Zr₄CN in Cmmm, orthorhombic, (010)-plane biaxial strain: +2%; optB86b-vdW; density of states within about 0.2 eV of the Fermi level 0.627 states/eV per atom; energy relative to the unstrained cell 13.60 meV/atom; mean in-plane stress, positive in tension 6.592 GPa
YZn₂Ga in Amm2, orthorhombic; r2SCAN meta-GGA; volume 18.2 Å³ per atom
CdHg2In3Sb3S3 in Cm; PET-OMAD-S+D3(BJ) (machine-learned potential); formation energy -0.17 eV per atom
TiSi2C3 in P3m1; DFT (PBEsol); volume 11.2 Å³ per atom
NbSiP in P4/nmm, tetragonal; MS1; formation energy -0.59 eV per atom
ZnHfSb in P4/nmm, tetragonal; HSE06 hybrid DFT; volume 21.2 Å³ per atom
Cs₂RbPF₆ in Fm-3m, cubic; SCAN (remark: doubtful); electron effective mass 1.14 electron masses
Ba2WO5 in Pnma; DFT (PBEsol); lowest optical phonon at the zone centre (negative if imaginary) 42.17 cm⁻¹; mean electronic relative permittivity 4.646; long-wavelength refractive index (mean over directions) 2.155
Cu3Al in I4/mmm; DFT (PBEsol); resistivity times mean free path, ρλ (in the basal plane) 7.253 10⁻¹⁶ Ω m²; resistivity times mean free path, ρλ (along c) 7.560 10⁻¹⁶ Ω m²
Rh7Sn in Fm-3m; r2SCAN meta-GGA (remark: doubtful); density of states within about 0.2 eV of the Fermi level 0.932 states/eV per atom
GaAl3AsSb3 in P3m1; r2SCAN+SOC; volume 27.8 Å³ per atom
In₄AlAs₅ in I-4m2, tetragonal; TASK; calculated band gap 1.05 eV
TiMo₅IrAg in Pmm2, orthorhombic; MS-B86bl; calculated band gap 0.00 eV
In4HgSeTe2 in P2/m, at 1 GPa; HSEsol (remark: doubtful: differences from other cells or methods may come from unequal k-meshes, smearings or other settings); density of states within about 0.2 eV of the Fermi level 0.326 states/eV per atom
CsKS in P4/nmm, tetragonal; DFT (PBEsol); elastic Debye temperature 156.9 K
RbCaAt₃ in P6₃/mmc, hexagonal, same cell size and shape as CsCaAt₃; HLE17; calculated band gap 3.42 eV
LiZrRhSn in F-43m, cubic, (001)-plane biaxial strain: -1.5%; TPSSh; calculated band gap 1.75 eV
V₂Pt₃Zn in P4/mmm, tetragonal; SevenNet-l3i5 (machine-learned potential); bulk modulus 209 GPa
V₄ZnC₂S in P-6m2, hexagonal; DFT (PBEsol); volume 11.3 Å³ per atom
ZrTi₂B₆ in R-3m, rhombohedral, same cell size and shape as Ti₂GaB₆; DFT (PBEsol); density of states within about 0.2 eV of the Fermi level 0.130 states/eV per atom
Cu₂B₂Te₃S in C2, monoclinic; DFT (PBEsol); lowest optical phonon at the zone centre (negative if imaginary) 65.46 cm⁻¹
Na₂PbI₄ in Cmmm, orthorhombic, (001)-plane biaxial strain: -1.2%; r2SCAN meta-GGA; lowest optical phonon at the zone centre (negative if imaginary) 33.53 cm⁻¹; mean electronic relative permittivity 4.053; long-wavelength refractive index (mean over directions) 2.013
Sn3S4Se2 in C2/m, -3% uniaxial strain along [010]; HSE06+D3(BJ); lowest optical phonon at the zone centre (negative if imaginary) 50.87 cm⁻¹
In4Al4P3As5 in Cm; r2SCAN meta-GGA; lowest optical phonon at the zone centre (negative if imaginary) 46.28 cm⁻¹
Ga₃AlN₄ in P-43m, cubic, (001)-plane biaxial strain: +1.6%; PET-OMat-S (machine-learned potential); volume 11.7 Å³ per atom
SrCu₂O₂ in I4₁/amd, tetragonal; r2SCAN meta-GGA; mean lattice thermal conductivity at 300 K 2.877 W/(m K); lattice thermal conductivity across the c axis at 300 K 2.710 W/(m K); lattice thermal conductivity along the c axis at 300 K 3.212 W/(m K); mean lattice thermal conductivity at 300 K with a single isotope of each element 2.893 W/(m K)
Sc₂IrGa in Fm-3m, cubic; DFT (PBEsol); bulk modulus 131 GPa
Zr₄TiNb₃Ge₄ in I-42m, tetragonal; DFT-LDA; density of states within about 0.4 eV of the Fermi level 0.562 states/eV per atom
TiGeTe4 in P21212; N12 (remark: doubtful: the cell and its end members may not have kept one structure); energy of mixing from GeTe2 and TiTe2 in the Pbcn structure 17.82 meV/atom
CdZnSi₂SbP₃ in P1, triclinic, at p = 2 GPa; RS-DDH; calculated band gap 1.45 eV
HfPdCuIn in F-43m, cubic, (110)-plane biaxial strain: +4.5%; r2SCAN+D3(BJ)-ATM+SOC; density of states within about 0.2 eV of the Fermi level 0.392 states/eV per atom; mean Fermi velocity 5.115 10⁵ m/s; energy relative to the unstrained cell 43.23 meV/atom; mean in-plane stress, positive in tension 8.397 GPa
SnGe in Imm2; r2SCAN meta-GGA; density of states within about 0.2 eV of the Fermi level 0.016 states/eV per atom